Q: What does HSE06 give for phosphorus vacancy in the vicinity of the interface between a pseudomorphic In0.5Ga0.5P layer and GaAs(001) (at a depth of 6.3 Å in the In0.5Ga0.5P from interface 1, with 2 Ga + 2 In as nearest neighbors) (remark: one site in one model; a metastable level; this method missed its lab check)?
A: The trap energy E_T − E_V for the +1/0 transition, with respect to the GaAs valence band is 0.84 eV, the trap level (+1/0) below E_C of GaAs is 0.41 eV, the trap energy E_T − E_V for the +1/0 transition, with respect to the In0.5Ga0.5P valence band is 1.19 eV, the trap level (+1/0) below E_C of In0.5Ga0.5P is 0.57 eV, the trap energy E_T − E_V for the 0/-1 transition, with respect to the GaAs valence band is 0.83 eV and the trap level (0/-1) below E_C of GaAs is 0.42 eV.

Task: estimate the HSE06 result for near-interfacial arsenic vacancy in the HfO2/GaAs(110) system (interface 1, upper (110) surface of GaAs adjoining HfO2: site 5.0 Å within GaAs, bonded to 4 Ga) (remark: one site in one model; the defect moves or rebonds away from this site; this method missed its lab check).
Answer: isotropic hyperfine coupling constant A_iso of the 69Ga nucleus with the most spin density, charge state -2 -104.5 MHz

Q: What does rev-vdW-DF2 give for CH3C(O)CHC(CH2)O adsorbate on the Si-terminated (011) surface of IrSi (axis setting b < a < c) precovered with 15.3 Si atoms per nm² (simulation cell of 1.57 nm² in the surface plane) (remark: the surface itself rearranges; an adsorbed state may be short-lived; the layer is metastable)?
A: The net Bader charge of the adsorbate is -2.77 e, the Δφ on adsorption is -0.25 eV and the highest harmonic vibrational frequency of the adsorbate is 3056 cm⁻¹.

Task: estimate the r2SCAN result for a Re dopant on a Ta site (Re_Ta) in rock-salt tantalum carbide (Fm-3m) (remark: not checked against measurements).
Answer: elastic dipole P, with P_ij = P δ_ij (positive for expansion of the host) -4.0 eV

Task: estimate the r2SCAN+rVV10 on rev-vdW-DF2 geometries result for an ordered monolayer of the sulfonic acid C6H6O3S (R-SO3H → RSO3* + ½ H2, R = phenyl) on bare Co(0001) surface (coverage 4.76 molecules nm⁻², 2 per surface cell) (remark: this kind of calculation missed its lab check; such changes were mostly too negative).
Answer: work-function modification Δϕ due to the coating -2.82 eV

Task: estimate the r2SCAN ΔSCF result for an O atom (neighbours Ga at 1.85 Å (which has 4 O), Zn at 1.92 Å (3 O), In at 2.05 Å (5 O), Zn at 2.49 Å (6 O); 2.87 Å from the defect) at an O vacancy holding one H (charge +1; as H on metal; the missing O was bonded to 1 In and 2 Zn; nearest metals Zn at 1.9 Å, Zn at 2.0 Å, In at 2.1 Å, In at 3.3 Å and Ga at 3.4 Å) in amorphous In-Ga-Zn oxide (In:Ga:Zn = 3:1:2) (remark: not checked against measurements; a learned potential made the glass; without the cell's charged background, about 0.2 eV higher per unit of positive charge).
Answer: O 1s XPS binding energy shift vs. the mean over O atoms in the defect-free film 0.59 eV

Task: estimate the HSE06 result for a Ba dopant on a Ga site (Ba_Ga) in corundum-type gallium oxide (remark: this charge state isn't settled).
Answer: nearest-neighbour distance d_NN of Ba (neighbour: O), charge +2 2.33 angstrom, Ba displacement from the ideal lattice site, charge state +2 0.68 angstrom, nearest-neighbour distance d_NN of Ba (neighbour: O), charge +1 2.31 angstrom, Ba displacement from the ideal lattice site, charge state +1 0.57 angstrom, nearest-neighbour distance d_NN of Ba (neighbour: O), charge 0 2.29 angstrom and Ba displacement from the ideal lattice site, charge state 0 0.57 angstrom

Q: What does PBEsol on HSE06 geometries give for Hf on Zr's site next to N on O's site in monoclinic ZrO2 (P21/c) (charge 0, spin 1/2, on the O site with 3 Zr at a mean 2.09 Å, about C1 symmetry, nucleus: O with 1 Hf at 2.04 Å and 2 Zr at 2.08 to 2.16 Å, 2.82 Å from the atom with the most spin) (remark: this charge is never the stable one)?
A: The ¹⁷O Fermi contact term is -7.04 MHz, the ¹⁷O dipolar hyperfine coupling T (A∥ = a_iso + 2T) is -6.73 MHz, the ¹⁷O C_Q is -0.81 MHz and the Voronoi spin population of the atom is 0.043 electrons.